Computed values

Within HSE06@PBE, paratellurite (TeO₂) is found to have a computed largest energy gap near the Fermi level of 3.827 eV and a computed ε(lowest unoccupied) − ε(highest occupied) of 3.827 eV. As measured, TeO2 (P41212) has an optical gap of 3.75 eV (α).
Within HSE06@PBE, AgNO2 [Imm2] is found to have a computed largest energy gap near the Fermi level of 2.701 eV and a computed ε(lowest unoccupied) − ε(highest occupied) of 2.701 eV.
Within revTPSS, Mg₂ZnO₃ [P6̄m2, No. 187] is found to have a computed largest energy gap near the Fermi level of 1.886 eV and a computed ε(lowest unoccupied) − ε(highest occupied) of 1.886 eV.
Within GGA-PBE, the neutral Cu self-interstitial in La₃CuGeSe₇ [P6₃, No. 173] (24-atom cell) is found to have a computed largest energy gap near the Fermi level of 0.694 eV and a computed ε(lowest unoccupied) − ε(highest occupied) of 0.000 eV. Experiment gives undoped La3CuGeSe7 (hexagonal, P63) a band gap of 2.0 eV (approximate value).
Sn₃GeO₈ [Cmmm, No. 65] was studied in HSE06@PBE, where its computed largest energy gap near the Fermi level equals 2.304 eV and its computed ε(lowest unoccupied) − ε(highest occupied) equals 2.304 eV.
Within r2SCAN meta-GGA, Bi substituting for Ge in GeSi2O6 [C2] (1 in 4) is found to have a computed largest energy gap near the Fermi level of 3.314 eV and a computed ε(lowest unoccupied) − ε(highest occupied) of 0.897 eV.
Within SCAN, neutral H in an interstitial position in B₂PAs [P4̄m2, No. 115] (32-atom cell) (remark: doubtful) is found to have a computed largest energy gap near the Fermi level of 0.213 eV.
Within WC, a neutral P-site vacancy (site 2 of 2) in Li₈P₂BrCl [P2/m, No. 10] (24-atom cell) is found to have a computed largest energy gap near the Fermi level of 0.627 eV and a computed ε(lowest unoccupied) − ε(highest occupied) of 0.000 eV.